Calculated properties

InB3P2Sb2 [R3m, #160], (11-20) facet, 5.6 Å thick | PBE+D3(BJ) | calculated electronic band gap 0.00 eV